Simulation summary

Zr15Ag2Hg2Sn [P42/m], (001) surface
functional: r2SCAN+rVV10
E_surf: 2.0 J/m^2

(001) Au3 Cu1 Ta8 surface [P4/mmm]
functional: r²SCAN
E_surf: 2.1 J/m^2

Cs3SbS4 (cesium tetrathioantimonate) [Pnma], (210) surface
functional: r2SCAN+rVV10
E_surf: 0.3 J/m^2

(116) Ge1 Si2 Sn1 surface [I-42d]
functional: r²SCAN
remark: may be polar
E_surf: 1.1 J/m^2

(311) Ni2 Sc1 surface [Fd-3m], nonmagnetic calculation
functional: r²SCAN
E_surf: 2.1 J/m^2

(001) Al1 Fe2 Pt3 surface [P21/m]
functional: r²SCAN
E_surf: 1.7 J/m^2

Ti5CN4 [R-3m], (10-17) surface
functional: r²SCAN
E_surf: 1.9 J/m^2

(301) Ni8 Si1 surface [I4/mmm]
functional: r²SCAN
E_surf: 2.1 J/m^2

(100) Be3 Ga7 Ir8 Pt2 surface [P4mm]
functional: r²SCAN
E_surf: 1.6 J/m^2

(201) Gd1 Hg7 Li1 S8 Se8 Zn7 surface [Cm]
functional: r2SCAN+rVV10
E_surf: 0.5 J/m^2

(10-12) Nb2 S1 surface [P63/mmc]
functional: r2SCAN+D4
remark: perhaps lowered by a distortion
E_surf: 1.6 J/m^2

RbNbO3 (rubidium niobate) [P4mm], (001) surface
functional: r²SCAN
remark: may be polar
E_surf: 0.6 J/m^2

(001) Al1 Ni1 Sc1 surface [Imma], nonmagnetic calculation
functional: r²SCAN
E_surf: 1.8 J/m^2

(010) Nb12 O44 Sn7 surface [P-1]
functional: r²SCAN
E_surf: 1.2 J/m^2

Ta2O5 (tantalum pentoxide) [I-4m2], (116) surface
functional: r²SCAN
E_surf: 1.3 J/m^2

(100) monoclinic lead tellurite surface
functional: r²SCAN
E_surf: 0.2 J/m^2

(111) Cd12 Hg5 Pb1 S12 Se6 surface [Cm]
functional: r2SCAN+rVV10
E_surf: 0.4 J/m^2

Ru2PtGa4 [Amm2], (100) surface
functional: r²SCAN
E_surf: 1.1 J/m^2

(110) O12 Sc7 V1 surface [C2/c]
functional: r²SCAN
E_surf: 1.4 J/m^2

ThC (thorium monocarbide) [P63/mmc], (10-12) surface
functional: r²SCAN
E_surf: 1.2 J/m^2

(001) Ba1 Fe1 O3 surface [I4/mmm]
functional: r²SCAN
E_surf: 1.1 J/m^2

CsPt2Ge2 [Imma], (001) surface
functional: r²SCAN
E_surf: 0.3 J/m^2

CuPaO4 [I4/mcm], (001) surface
functional: r²SCAN
remark: may be polar
E_surf: 1.7 J/m^2

(10-2) La7 O24 Sc8 Th1 surface [Pm]
functional: r²SCAN
E_surf: 1.2 J/m^2

(001) Ba1 Mg1 Pd1 surface [P4/nmm]
functional: r²SCAN
E_surf: 0.2 J/m^2

AgCu2TaTe4 [P-42m], (102) surface
functional: r²SCAN
E_surf: 0.5 J/m^2

V7Ir [I4/mmm], (001) surface
functional: r²SCAN
E_surf: 3.2 J/m^2

Ni12Si [Im-3], (100) surface
functional: r²SCAN
E_surf: 2.2 J/m^2

Ca2As2O7 (calcium pyroarsenate) [P21], (100) surface
functional: r²SCAN
E_surf: 0.7 J/m^2

(11-2) Bi4 Li1 S7 surface [C2/m]
functional: r2SCAN+rVV10
E_surf: 0.3 J/m^2

AgI (silver iodide) [I4/mmm], (105) surface
functional: r2SCAN+rVV10
remark: perhaps lowered by a distortion
E_surf: 0.3 J/m^2

(110) Al2 O7 Si2 surface [Pnma]
functional: r²SCAN
E_surf: 1.1 J/m^2